{"formula": "Cd2CuGe2O8Zn", "sg": "Pm, #6", "xc": "LDA", "remark": "doubtful: it includes the strain energy of another functional's geometry", "energy of mixing from CdZnGeO4 and CdCuGeO4 in the Pmc21 structure [meV/atom]": 4.663}